DFT results

bare Mo(110), surface Mo atom (bonded to H and 10 Mo; level with the adsorbate-free surface's top heavy atom; one of 3 alike) beside reacted HI (split into I (on Mo) and H (on Mo)), coverage 0.89 per nm² by RPBE ΔSCF on r²SCAN+rVV10 geometries (remark: its lab check passed, but had no case like this; other products may be lower) -> Mo 3d5/2 core-electron binding energy (CEBE) from EF on a scale anchored to one measured line 227.73 eV, ΔBE(Mo 3d5/2) vs. the substrate peak -0.17 eV